Calculated properties

RbF3 (#166)
functional: HSE06
calculated energy band gap: 4.3 eV